DFT results

formula  space group  system  theory  result
LiLuOF2  P21/c  gap: HSE06, wavelength: 589, thickness: 500  an independent-particle absorption spectrum (r2SCAN, shifted to HSE06's gap)  computed absorption onset offset E$_{onset}$ − E$_g$ 0.39 eV; spread in the absorption edge across light polarizations 1.28 eV; optical absorption coefficient α at 589 nm 0.00 per μm; photovoltaic efficiency limit for an absorber thickness of 500 nm 0.0 %; index of refraction n for 589 nm light 1.67; refractive-index anisotropy at 589 nm 0.045
Y$_4$Sn$_3$  I$\bar{4}$3d  -  HSE06  bandgap calculated with the HSE06 hybrid functional 0.00 eV
RbMgAs  P$\bar{6}$m2  -  HSE06  computed min. direct gap 1.20 eV
rubidium tetrafluoroberyllate (Rb$_2$BeF$_4$)  Pnma  -  PBE0  computed min. direct gap 9.68 eV; density 3.59 g/cm³; decomposition energy (negative if stable) -32 meV atom⁻¹